Computed values

1. SiH₂I₂ on the Si-terminated CoSi₂(111) surface with a precoverage of 3.4 EtCp per nm², 1.49 nm² of surface per periodic cell: r²SCAN+rVV10//rev-vdW-DF2 (remark: the same calculation in rev-vdW-DF2 missed its lab check on clean surfaces; the layer has a lower arrangement that the search missed) adsorption energy (negative if bound) -0.51 eV
2. Ir(MeCp)(cod) adsorbed on Ir(211) precovered with 5.5 H per nm², 1.82 nm² cell, cod: 1,5-cyclooctadiene: RPBE//rev-vdW-DF2 (remark: the same calculation in rev-vdW-DF2 missed its lab check on clean surfaces; an adsorbate's ring lies on the surface, and has nearly left its metal) adsorption energy (negative if bound) 0.15 eV
3. Cl₂ on anatase TiO₂(101) after fluorination to 5.2 terminal and 5.2 bridging F per nm², molecular adsorption, coverage 0.86 nm⁻²: rev-vdW-DF2//r²SCAN+rVV10 (remark: not checked against measurements) adsorption energy (negative if bound) -0.19 eV
4. SiH₄/C54-TiSi₂(111) (Si termination, I precoverage 6.6 nm⁻²), 1.36 nm² of surface per periodic cell: r²SCAN+rVV10//rev-vdW-DF2 (remark: the same calculation in rev-vdW-DF2 missed its lab check on clean surfaces; the surface itself rearranges; an adsorbed state may be short-lived) adsorption energy (negative if bound) -0.20 eV
5. NO* on rutile SnO₂(110) fluorinated with 4.7 on-top and 4.7 bridging F per nm², molecular adsorption, coverage 0.78 nm⁻²: rev-vdW-DF2//r²SCAN+rVV10 (remark: not checked against measurements; the gap nearly closes, so it's sensitive to the cell and method; depends on the slab's thickness) adsorption energy (negative if bound) -0.94 eV
6. CO adsorbed on a fluorinated hexagonal La₂O₃(0001) surface carrying 15.0 F atoms per nm², molecular adsorption, coverage 0.83 nm⁻²: r²SCAN+rVV10 (remark: not checked against measurements; one of several forms of this termination; the surface is metastable, as it has a lower form) adsorption energy (negative if bound) -0.34 eV
7. Hf(NEtMe)4 adsorbed on GaN(0001), with OH on three in four of the top Ga atoms and H2O on the rest, molecular adsorption, coverage 0.95 nm⁻²: ωB97M-V//r²SCAN+rVV10 (remark: not checked against measurements; the slab has an unscreened polarization field; the surface is metastable, as it has a lower form) adsorption energy (negative if bound) -0.98 eV
8. RuCp2 adsorbed on a free monolayer of MoSe2, molecular adsorption, coverage 0.66 nm⁻²: RPBE-D3//r²SCAN+rVV10 (remark: not checked against measurements) adsorption energy (negative if bound) -0.57 eV
9. Co(CO)₃(NO) adsorbate on a bare m-ZrO₂(1̄11) slab, molecular adsorption, coverage 0.75 nm⁻²: rev-vdW-DF2//r²SCAN+rVV10 (remark: not checked against measurements) adsorption energy (negative if bound) -0.99 eV
10. CH₂CHCHCH₂-precovered Mo(110) (1.8 CH₂CHCHCH₂ per nm²) with adsorbed CH₃OH, 1.12 nm² of surface per periodic cell: rev-vdW-DF2 (remark: this method missed its lab check on clean surfaces; the layer has a lower arrangement that the search missed) adsorption energy (negative if bound) -0.72 eV, change in adsorption energy from the clean surface (positive if weaker) 0.12 eV
11. RuCp2 adsorbed on fluorinated bixbyite In2O3(111), with 10.1 F per nm², molecular adsorption, coverage 0.56 nm⁻²: HSE06-D3//r²SCAN+rVV10 (remark: not checked against measurements; the gap nearly closes, so it's sensitive to the cell and method; one of several forms of this termination) adsorption energy (negative if bound) -0.87 eV
12. SiCl₂/Si-terminated Mo₃Si(110) with an Cl precoverage of 4.4 nm⁻², 1.35 nm² of surface per periodic cell: optB88-vdW//rev-vdW-DF2 (remark: the same calculation in rev-vdW-DF2 missed its lab check on clean surfaces) adsorption energy (negative if bound) -2.51 eV, change in adsorption energy from the clean surface (positive if weaker) -0.18 eV
13. HCHO on ethylbenzene-modified Ru(0001) (1.3 ethylbenzene molecules nm⁻²), 1.59 nm² cell, PhEt: ethylbenzene: rev-vdW-DF2 (remark: this method missed its lab check on clean surfaces) adsorption energy (negative if bound) -1.49 eV
14. adsorbed H₂ on Me-amd-precovered (2.5 nm⁻²) Rh(111), 1.57 nm² cell, Me-amd: N,N'-dimethylacetamidinate: rev-vdW-DF2 (remark: this method missed its lab check on clean surfaces; it may split as it lands) adsorption energy (negative if bound) -0.35 eV
15. RuCp2 adsorbed on AlN(10-10), with one OH on each top Al and one H on each top N, molecular adsorption, coverage 1.08 nm⁻²: RPBE-D3//r²SCAN+rVV10 (remark: not checked against measurements; the surface is metastable, as it has a lower form) adsorption energy (negative if bound) -0.54 eV
16. NO adsorbate on hydroxylated monoclinic HfO₂(1̄11) with surface densities of 2.3 nm⁻² terminal OH, 2.3 nm⁻² bridging OH and 2.3 nm⁻² H₂O, molecular adsorption, coverage 0.76 nm⁻²: r²SCAN+rVV10 (remark: not checked against measurements) adsorption energy (negative if bound) -0.55 eV